First-principles data

SrO [#225], (210) facet, step-cut slab, t = 16.2 Å, 2D cell 5.16 × 11.54 Å, Sr atom nearest the vacuum; DFT (r2SCAN) (remark: may depend on the slab's thickness); Bader charge 1.54 e; nearest Sr–O separation 2.418 angstrom
GaAs [#216], ordered alloy with Cd substituting for 1 of 8 Ga atoms, Ga7CdAs8 (F-43m), uncharged cell, pure shear stress on (111) along [11-2], other stresses zero; DFT (r2SCAN); strain energy at 1.4% shear strain 0.4 meV per atom; strain energy at 3.5% shear strain 2.2 meV per atom; strain energy at 7% shear strain 8.8 meV per atom; strain energy at 10.5% shear strain 19.6 meV per atom; strain energy at 14% shear strain 34.5 meV per atom; strain energy at 17.5% shear strain 53.1 meV per atom
alpha-TeO2 [#92], Pd_Te defect, μ_i = μ_i(pure element) for every species; r2SCAN with HSE06 band edges (remark: not checked against measurements); defect formation energy at mid-gap 2.46 eV; defect charge state q (E_F at midgap) -2 e
β-Ga2O3, Ir_Ga defect, charge +1, spin 1/2, on the Ga site with 6 O at a mean 2.00 Å, about Cs symmetry, nucleus: Ga with 4 O at 1.82 to 1.88 Å, 3.37 Å from the atom with the most spin, mean of 2 alike; hybrid DFT (HSE06) (remark: the sign means little, as η is near 1); nuclear quadrupole coupling constant (NQCC) of gallium-69 -21.4 MHz; η_EFG 0.98
adsorbed CoH(PF3)4 on Co/Si-terminated CoSi2(110); rev-vdW-DF2 (remark: this method missed its lab check on binding energies); ΔG of adsorption at 200 °C and a pressure of 10 Pa, harmonic adsorbate model 0.83 eV; ΔG of adsorption at 300 °C and a pressure of 10 Pa, harmonic adsorbate model 1.11 eV; ΔG of adsorption at 400 °C and a pressure of 10 Pa, harmonic adsorbate model 1.38 eV
single Hf atom on S-deficient freestanding monolayer 1T-TiS2, with a closest pair of S atoms removed from the top and bottom surfaces; RPBE on r2SCAN+rVV10 geometries (remark: not checked against measurements; the empty opening is metastable; at its deepest site the atom has taken the place of one Ti, which it pushed off; a lower state that displaces an atom of the sheet isn't counted); out-of-plane migration barrier through the layer, starting at the deepest site 1.39 eV
the reaction cyclo[C(CH3)(NCH3)N(CH3)SiH]* → cyclo[C(CH3)(NCH3)N(CH3)Si]* + H* on Co(0001); harmonic transition-state theory on r2SCAN+rVV10//rev-vdW-DF2 (remark: the same calculation in rev-vdW-DF2 missed its lab check on barriers; no saddle was found on the path); log10(k_1/s⁻¹), forward step, T = 200 °C 13.0; log10(k_1/s⁻¹), forward step, T = 300 °C 13.1; log10(k_1/s⁻¹), forward step, T = 400 °C 13.1; 300 °C reverse rate constant per site at unit coverages, log10(k/s⁻¹) 10.3
an N vacancy with added H near the interface of Al2O3 on GaN(0001), 1.5 Å into the GaN from interface 1, the Ga face, (0001), of GaN against Al2O3; hybrid DFT (HSE06) (remark: one site in one model; its depth differs with its charge); total spin magnetic moment (q = -2) 0.00 μ_B; nearest-neighbour distance of the H atom (H–Ga), q = -2 1.793 angstrom; IAO atomic charge of H for the defect in charge state -2 -0.21 e
monoclinic HfO2, Mg_Hf–Y_Hf, charge 0, spin 1/2, about C1 symmetry, nucleus: O with 1 O at 1.32 Å, 1 Hf at 2.29 Å and 1 Mg at 2.30 Å, with the most spin; hybrid DFT (HSE06) (remark: the sign means little, as η is near 1); ¹⁷O NQCC 15.1 MHz; η_EFG 0.98
gaseous W(CO)5(PMe3), name: pentacarbonyl(trimethylphosphine)tungsten; ωB97M-V//ωB97X-D3(BJ); contribution of tungsten 5d atomic orbitals to the molecular orbital that loses an electron on vertical ionization 63 %; contribution of oxygen 2p atomic orbitals to the molecular orbital that loses an electron on vertical ionization 18 %; contribution of carbon 2p atomic orbitals to the molecular orbital that loses an electron on vertical ionization 15 %; rms radius of the hole orbital for vertical ionization 2.0 angstrom
wurtzite AlN [#186], Pt_Al defect, charge -1, spin 1, about Cs symmetry, nucleus: Al with 4 N at 1.85 to 1.90 Å, 3.1 Å from the atom with the most spin, mean of 2 alike; DD-PBE0 on HSE06 geometries; ²⁷Al C_Q -4.75 MHz; integrated spin magnetization in the atom's Voronoi volume 0.013 electrons
interstitial Si near the interface of HfO2/SiO2 on Si(001), 2.6 Å into the amorphous SiO2 from interface 1, the upper (001) face of Si against SiO2, bonded to 2 O at charge +2, bonded to 1 O + 2 Si at charge -2; TASK (remark: one site in one model; includes a wider rearrangement of the stack; the defect moves or rebonds away from this site; its depth differs with its charge; the same calculation in HSE06 missed its lab check); defect effective U parameter centered on charge state +1 -0.70 eV
elementary step AlF3* + * → AlF2* + F* on Pt(111); optB88-vdW//rev-vdW-DF2 (remark: this method puts whole depositions too far uphill); reaction energy with each species adsorbed separately 1.22 eV
unmodified TiN (100) surface, ordered monolayer of the alcohol C4H10O (R-OH → RO* + ½ H2, R = butyl); r2SCAN+rVV10 on rev-vdW-DF2 geometries (remark: this kind of calculation missed its lab check); coverage Γ of lowest E per molecule (tested at 3.2, 3.74 and 4.48) 3.20 molecules/nm²
amorphous Ga-Zn oxide (Ga:Zn = 2:1), O atom (bonded to 2 Ga and 1 Zn; 3.18 Å from the defect) at interstitial H (charge -1; as H on metal; nearest metals Zn at 1.7 Å, Ga at 1.7 Å, Ga at 2.8 Å, Ga at 3.0 Å and Ga at 3.4 Å); HSE06 on r2SCAN geometries (remark: such values missed their lab check; a learned potential made the glass; usually not the lowest form at this charge); nuclear quadrupole coupling constant C_Q of ¹⁷O 5.48 MHz
cubic Y2O3 [#206], N_O–N_O, charge +2, spin 1, about C2 symmetry, nucleus: Y with 4 O at 2.18 to 2.21 Å and 2 N at 2.36 Å, 2.36 Å from the atom with the most spin; PBEsol on HSE06 geometries; integrated spin magnetization in the atom's Voronoi volume 0.081 electrons